gaseous Mn(CF3)(CO)4, name: tetracarbonyl(trifluoromethyl)manganese by binary-encounter-Bethe (BEB) theory on G0W0 levels//ωB97X-D3(BJ) (remark: not checked against measurements) -> total electron-impact ionization cross section Q_ion(10 eV) 0.164 Å², total electron-impact ionization cross section Q_ion(12 eV) 0.622 Å², total electron-impact ionization cross section Q_ion(15 eV) 1.33 Å², total electron-impact ionization cross section Q_ion(20 eV) 4.22 Å², total electron-impact ionization cross section Q_ion(30 eV) 10.5 Å², total electron-impact ionization cross section Q_ion(50 eV) 17.0 Å²
gaseous NiO, name: nickel monoxide by binary-encounter-Bethe (BEB) theory on Hartree-Fock orbitals with an ωB97M-V threshold (remark: not checked against measurements; its ionization threshold is unsure) -> total electron-impact ionization cross section Q_ion(10 eV) 0.0573 Å², total electron-impact ionization cross section Q_ion(12 eV) 0.532 Å², total electron-impact ionization cross section Q_ion(15 eV) 1.29 Å², total electron-impact ionization cross section Q_ion(20 eV) 2.32 Å², total electron-impact ionization cross section Q_ion(30 eV) 3.72 Å², total electron-impact ionization cross section Q_ion(50 eV) 4.99 Å²
gaseous Si(NH2)2, name: diamidosilicon by binary-encounter-Bethe (BEB) theory on G0W0 levels//ωB97X-D3(BJ) (remark: not checked against measurements) -> total electron-impact ionization cross section Q_ion(10 eV) 0.288 Å², total electron-impact ionization cross section Q_ion(12 eV) 1.06 Å², total electron-impact ionization cross section Q_ion(15 eV) 2.30 Å², total electron-impact ionization cross section Q_ion(20 eV) 4.28 Å², total electron-impact ionization cross section Q_ion(30 eV) 6.98 Å², total electron-impact ionization cross section Q_ion(50 eV) 9.00 Å²
gaseous SnMe3(NH2), name: amidotrimethyltin by binary-encounter-Bethe (BEB) theory on G0W0 levels//ωB97X-D3(BJ) (remark: not checked against measurements) -> total electron-impact ionization cross section Q_ion(10 eV) 0.124 Å², total electron-impact ionization cross section Q_ion(12 eV) 0.874 Å², total electron-impact ionization cross section Q_ion(15 eV) 2.67 Å², total electron-impact ionization cross section Q_ion(20 eV) 6.76 Å², total electron-impact ionization cross section Q_ion(30 eV) 12.3 Å², total electron-impact ionization cross section Q_ion(50 eV) 16.3 Å²